formula, system, theory, remark, shortest bond length O-Hf [Å], longest bond length O-Hf [Å], bond length O-Mo (to the adsorbate) [Å]
surface-hydroxylated m-HfO2(-111) (2.3 OH_t and 2.3 OH_br per nm²), "surface O atom (bonded to 3 Hf, and to Mo of the adsorbate; 1.5 Å below the adsorbate-free surface's top heavy atom) beside the adsorbed product of the step O-MoO2Cl* + H2O → O-MoO2(OH)* + HCl (earlier: MoO2Cl2 binds at O-H and loses Cl as HCl), adsorption density 0.76 nm⁻²", r²SCAN+rVV10, the product may have lower forms, 2.17, 2.23, 2.15